Ce3Ni4Si4 (Immm, No. 71) by r²SCAN -> plasma frequency 2.38 eV, rms Fermi velocity 2.00 ×10⁵ m/s, resistivity times mean free path 19.6 ×10⁻¹⁶ Ω m², lowest plasma frequency 1.42 eV, highest plasma frequency 2.90 eV, resistivity times mean free path along best axis 13.4 ×10⁻¹⁶ Ω m²
La2CF (R-3m, No. 166) by r²SCAN -> plasma frequency 4.20 eV, rms Fermi velocity 5.98 ×10⁵ m/s, resistivity times mean free path 17.3 ×10⁻¹⁶ Ω m², lowest plasma frequency 3.80 eV, highest plasma frequency 4.39 eV, resistivity times mean free path along best axis 16.2 ×10⁻¹⁶ Ω m²
Ca4ZnGa2 (R-3m, No. 166) by r²SCAN -> plasma frequency 2.63 eV, rms Fermi velocity 3.19 ×10⁵ m/s, resistivity times mean free path 25.6 ×10⁻¹⁶ Ω m², lowest plasma frequency 2.53 eV, highest plasma frequency 2.68 eV, resistivity times mean free path along best axis 24.9 ×10⁻¹⁶ Ω m²
Y3Rh4Zn4 (Immm, No. 71) by r²SCAN -> plasma frequency 3.56 eV, rms Fermi velocity 4.56 ×10⁵ m/s, resistivity times mean free path 19.2 ×10⁻¹⁶ Ω m², lowest plasma frequency 2.85 eV, highest plasma frequency 4.22 eV, resistivity times mean free path along best axis 13.5 ×10⁻¹⁶ Ω m²
Mo2Cr4Ge3C3 (C2/c) by r²SCAN -> plasma frequency 2.26 eV, rms Fermi velocity 2.07 ×10⁵ m/s, resistivity times mean free path 21.5 ×10⁻¹⁶ Ω m², lowest plasma frequency 1.98 eV, highest plasma frequency 2.49 eV, resistivity times mean free path along best axis 17.8 ×10⁻¹⁶ Ω m²
Zr3PdCu2Al3 (P-62m, No. 189) by r²SCAN -> plasma frequency 2.65 eV, rms Fermi velocity 3.24 ×10⁵ m/s, resistivity times mean free path 23.7 ×10⁻¹⁶ Ω m², lowest plasma frequency 2.00 eV, highest plasma frequency 3.61 eV, resistivity times mean free path along best axis 13.6 ×10⁻¹⁶ Ω m²
MgCu5In7 (Imm2, No. 44) by r²SCAN -> plasma frequency 5.61 eV, rms Fermi velocity 8.96 ×10⁵ m/s, resistivity times mean free path 14.8 ×10⁻¹⁶ Ω m², lowest plasma frequency 5.20 eV, highest plasma frequency 6.03 eV, resistivity times mean free path along best axis 13.1 ×10⁻¹⁶ Ω m²
MnRh6Pd (P4/mmm, No. 123) by r²SCAN -> plasma frequency 5.07 eV, rms Fermi velocity 3.02 ×10⁵ m/s, resistivity times mean free path 6.60 ×10⁻¹⁶ Ω m², lowest plasma frequency 4.67 eV, highest plasma frequency 5.26 eV, resistivity times mean free path along best axis 6.37 ×10⁻¹⁶ Ω m²
Ca2FeB10 (Pbam) by r²SCAN -> plasma frequency 0.79 eV, rms Fermi velocity 2.84 ×10⁵ m/s, resistivity times mean free path 244 ×10⁻¹⁶ Ω m², lowest plasma frequency 0.61 eV, highest plasma frequency 1.00 eV, resistivity times mean free path along best axis 162 ×10⁻¹⁶ Ω m²
Sr2MgPd2Zn (Ibam) by r²SCAN -> plasma frequency 3.27 eV, rms Fermi velocity 5.39 ×10⁵ m/s, resistivity times mean free path 27.7 ×10⁻¹⁶ Ω m², lowest plasma frequency 2.12 eV, highest plasma frequency 3.73 eV, resistivity times mean free path along best axis 22.1 ×10⁻¹⁶ Ω m²
TiWMn2 (P4/mmm, No. 123) by r²SCAN -> plasma frequency 4.15 eV, rms Fermi velocity 5.99 ×10⁵ m/s, resistivity times mean free path 18.0 ×10⁻¹⁶ Ω m², lowest plasma frequency 3.85 eV, highest plasma frequency 4.30 eV, resistivity times mean free path along best axis 17.2 ×10⁻¹⁶ Ω m²
PdPt4Sb2 (P4/mmm, No. 123) by r²SCAN -> plasma frequency 4.90 eV, rms Fermi velocity 6.00 ×10⁵ m/s, resistivity times mean free path 13.0 ×10⁻¹⁶ Ω m², lowest plasma frequency 4.54 eV, highest plasma frequency 5.54 eV, resistivity times mean free path along best axis 10.5 ×10⁻¹⁶ Ω m²
Ti4RhZn (P4/mmm, No. 123) by r²SCAN -> plasma frequency 3.64 eV, rms Fermi velocity 3.55 ×10⁵ m/s, resistivity times mean free path 13.8 ×10⁻¹⁶ Ω m², lowest plasma frequency 2.24 eV, highest plasma frequency 4.16 eV, resistivity times mean free path along best axis 10.6 ×10⁻¹⁶ Ω m²
SmCoGa2 (Cmmm, No. 65) by r²SCAN -> plasma frequency 1.87 eV, rms Fermi velocity 2.14 ×10⁵ m/s, resistivity times mean free path 33.4 ×10⁻¹⁶ Ω m², lowest plasma frequency 1.33 eV, highest plasma frequency 2.48 eV, resistivity times mean free path along best axis 20.0 ×10⁻¹⁶ Ω m²
Ba4AsOTe (Cmcm, No. 63) by r²SCAN+rVV10 -> plasma frequency 2.01 eV, rms Fermi velocity 2.99 ×10⁵ m/s, resistivity times mean free path 39.2 ×10⁻¹⁶ Ω m², lowest plasma frequency 1.42 eV, highest plasma frequency 2.49 eV, resistivity times mean free path along best axis 27.1 ×10⁻¹⁶ Ω m²
SrMgZn2 (P63/mmc) by r²SCAN -> plasma frequency 4.88 eV, rms Fermi velocity 6.98 ×10⁵ m/s, resistivity times mean free path 15.2 ×10⁻¹⁶ Ω m², lowest plasma frequency 3.80 eV, highest plasma frequency 5.33 eV, resistivity times mean free path along best axis 13.2 ×10⁻¹⁶ Ω m²